Simulation summary

formula & symmetry & system & method & remark & result \\
\hline
Si dangling bond backed by O_2Ge in the interface region of SiO₂ on the Ge(001) substrate & - & 1.1 Å into the amorphous SiO2 from interface 2, total charge 0, reaction: Si• + H2 → Si-H + H & DFT-r2SCAN & one path at one site in one model; the bonds that change differ from those named; the released atom ends up bonded, not free; an end point may not be fully relaxed; the same calculation in HSE06 missed its lab check & relative energy of the transition state (zero: separated neutral dangling bond and H₂ gas molecule) 1.01 eV; formation energy of the final state from the neutral dangling bond and gas-phase H₂ -0.39 eV \\
rhombohedral LaAlO3 & R-3c & vacancy of Al, net spin 2 μB at charge +1 and 1 μB at charge 0, in a metastable form at charge 0 & DFT-HSE06 & the same atoms are lower as another defect & (0/+) defect level above the top of the valence band 0.75 eV; (0/+) defect level below the bottom of the conduction band 4.72 eV \\
silylated SiO₂ (α-cristobalite, (101) face) with 2.4 –OSi(CH₃)₃ and 2.4 residual OH per nm² & - & O atom (in a molecule with no bond to the surface; bonded to H and S; donating an H bond to O) of intact adsorbed MeSO3H, adsorption density 0.61 nm⁻² & PBEsol ΔSCF on r2SCAN+rVV10 geometries & its lab check passed, but had no case like this; one of several forms of this termination & O 1s binding energy (referenced to the vacuum level of the adsorbate-free surface, calibrated to one measured line) 538.41 eV; ΔEB(O 1s) relative to the substrate line 1.18 eV \\
aqueous [Zr(C2H3O2)2(OH)3]⁻ & - & distorted pentagonal bipyramidal, singlet, ligand bound by 4 carboxyl O; ligand, in any protonation state: acetate & B3LYP-D4/C-PCM with no outer waters & - & bond distance from zirconium to the nearest carboxyl oxygen of the ligand 2.299 Å; longest bond distance between Zr and a carboxyl O of the ligand 2.355 Å; minimum zirconium–oxygen bond length to an OH ligand 2.023 Å; max. zirconium–hydroxide bond length r(Zr–OH) 2.040 Å \\
aminated monoclinic HfO2(001), with 3.8 bridging NH2 and 3.8 bridging OH per nm², then modified (added HF: 5.7 per nm²) & - & recoil ejection of NH3 from the surface, 0 K, 1.06 nm² cell, kick of NH₃ as one unit along the outward surface normal, not covalently bound, N 0.73 Å beneath the topmost atom & HSE06 on r2SCAN geometries & not checked against measurements & rigid separation energy of neutral NH₃ from the surface (no atoms relaxed) 0.63 eV \\
α-Al₂O₃ & R3̄c & Mg_Al-Hf_Al, charge -1, spin 1/2, about C3 symmetry, nucleus: Al with 6 O at 1.82 to 2.00 Å, 2.9 Å from the atom with the most spin, mean of 3 alike & DD-PBE0 on HSE06 geometries & the isotropic part lacks core polarization & a_iso(²⁷Al) 11.4 MHz; ²⁷Al anisotropic hyperfine constant b (A∥ = a + 2b) 0.49 MHz \\
a-InGaZnO (In:Ga:Zn = 10:1:1) & - & Ga atom (neighbours O at 1.82, 1.85 and 1.91 Å; H at 1.63 Å; nearest metal In at 3.09 Å; 1.63 Å from the defect) at an O vacancy holding one H (charge +1; as H on metal; the missing O was bonded to 2 In and 1 Ga; nearest metals Ga at 2.0 Å, In at 2.3 Å, In at 2.7 Å, Zn at 3.7 Å and Ga at 3.8 Å) & LAK on r2SCAN geometries & such values missed their lab check; a learned potential made the glass & ⁷¹Ga quadrupole coupling constant (C_Q) 18.6 MHz; electric field gradient asymmetry parameter 0.25 \\
anatase TiO₂ (I41/amd) with a 3.12% Cl fraction on the O sublattice (1.8×10²¹ cm⁻³) & - & q = 0 dopants in a periodic supercell, undoped-host r2SCAN lattice parameters, site symmetry Cs, scalar-relativistic & LAK on r2SCAN geometries & the same calculation in HSE06 missed its lab check & theoretical ΔEg on doping (host-like band edges) 0.197 eV \\